DFT results

crystal  space group  system  functional  remark  ω_max(Γ) [cm^-1]
Au3Ag2  C2/m  -  r2SCAN meta-GGA  without LO-TO splitting  148
NaLi₂AcP₂  P-3m1  -3% (0001) biaxial strain  r2SCAN meta-GGA  without LO-TO splitting  409
K₂ThBr₆  P-31m  [11-20] axis strained uniaxially by +2%  r2SCAN+D3(BJ)  without LO-TO splitting  177
Cs₂MgPbSe₄  I-42m  -  LDA+SOC  without LO-TO splitting  274
SnSeS₄  P2/m  -  r2SCAN+rVV10  without LO-TO splitting  352
La₃In₂  Immm  -3.6% (010) biaxial strain  r2SCAN meta-GGA  without LO-TO splitting  154
TiSiO₄  I-4  -  rigid-ion Morse (force field)  without LO-TO splitting  1057
MnCo2Sn  Fm-3m  +3% biaxial strain in the (001) plane, other dimensions held  r2SCAN meta-GGA  without LO-TO splitting  222
YCuOSe  P4/nmm  at 2.5 gigapascals  N12  without LO-TO splitting  537
ordered ZnSn₀.₅Ge₀.₅P₂  I-4  -  r2SCAN meta-GGA  without LO-TO splitting  375
LiBaScAs₂  I-4m2  -  MACE-MPA-0 (machine-learned potential)  without LO-TO splitting  343
Nb2Si  I4/mcm  -  HSE06 hybrid DFT  without LO-TO splitting  428
Ba₂Mn₂FeCoP₄  C222  -  HSE06 hybrid DFT  without LO-TO splitting  447
ZrTe  P4/nmm  +1.2% biaxial strain in the (001) plane  vdW-DF3-opt1  without LO-TO splitting  187
BaRh₂Cd  R-3m  -  PET-OMat-S (machine-learned potential)  without LO-TO splitting  201
Si₃CSn₂  Imm2  -  HSE03  without LO-TO splitting  537